* Mo(PF2) on Mo(110): RPBE//rev-vdW-DF2 (remark: the same calculation in rev-vdW-DF2 missed its lab check; some starts fell apart, so it may be short-lived) formation energy (against Mo(s), HF(g), PH3(g) and H2(g)) -0.84 eV
* CH3C(C)C(CH)(CH3)O on Ru(0001): optB88-vdW//rev-vdW-DF2 (remark: the same calculation in rev-vdW-DF2 missed its lab check) formation energy (against CH4(g), H2O(g) and H2(g)) 4.97 eV